With MACE-MPA-0 (machine-learned potential), we obtain for the (100) surface of rutile TiO2 in P42/mnm (9.2 Å film) a surface energy of 0.56 J m⁻². Experiment gives TiO2 (rutile, P42/mnm) a mean surface energy of 2.2 J/m² (calorimetry).
Calculations on a (010)-oriented surface of TaNbO₅ in P2₁/m (9.6 Å slab) with DFT-PBE (remark: doubtful: it includes the strain energy of another functional's geometry) yield a surface energy of 0.67 J m⁻².